Computed values

the reaction Zn(C2H5)* + H* → Zn* + C2H6* on Ru(0001) precovered with 11.8 O per nm² (1.02 nm² cell) was studied in optB88-vdW//rev-vdW-DF2 (remark: this method puts whole depositions too far uphill), where its surface reaction energy ΔE, each adsorbate in its own cell equals 0.07 eV.
breakdown of Ir(C<sub>2</sub>H<sub>4</sub>)<sub>2</sub> already adsorbed on iridium (211) into Ir(C<sub>2</sub>H<sub>4</sub>)* and C<sub>2</sub>H<sub>4</sub>* was studied in rev-vdW-DF2 (remark: this method puts whole depositions too far uphill), where its surface reaction energy ΔE, each adsorbate in its own cell equals -0.76 eV.
Within optB88-vdW//rev-vdW-DF2, the reaction MoH2(Cp)* → MoH2* + (Cp)* on Mo(110) (remark: this method puts whole depositions too far uphill) is found to have a surface reaction energy ΔE, each adsorbate in its own cell of 0.09 eV.
Within RPBE//r²SCAN+rVV10, the reaction O-SiMe2(NMe2)* + OH → O-SiMe(NMe2)(CH2)* + H2O (hydrogen abstraction by a radical; following O-H* + SiMe2(NMe2)2 → O-SiMe2(NMe2)* + HNMe2; the grafted Si is bonded to one O of the surface) on low-cristobalite SiO<sub>2</sub>(101) with 4.9 single silanol groups per square nanometre (1.63 nm² cell) (remark: not checked against measurements) is found to have a reaction energy from separated reactants to separated products of -0.77 eV, a pre-desorption reaction energy, from separated reactants to adsorbed products of -0.76 eV and an energy cost of desorbing the gaseous product from the surface of 0.00 eV.